When Ru(PhEt)(chd) adsorbed on Ru(10-15) precovered with 5.9 NH per nm² (1.69 nm² cell, PhEt: ethylbenzene, chd: 1,3-cyclohexadiene) is calculated with rev-vdW-DF2 (remark: a bond is so stretched that an adsorbate may be little more than its pieces; the layer rearranges into a higher form than its reference, and a lower one may exist; an adsorbate's ring lies on the surface, and has nearly left its metal; it may split as it lands; the search may have missed a lower arrangement of the layer), the d_min(Ru_ads-Ru_surf) is 2.51 Å, the smallest bond length between C of the adsorbate and Ru of the surface is 2.17 Å, the d_max(C-C) within the adsorbate is 1.54 Å, the ruthenium–hydrogen bond length in the adsorbate is 1.96 Å, the carbon–hydrogen bond length in the adsorbate is 1.15 Å and the ruthenium–carbon bond length in the adsorbate is 2.14 Å.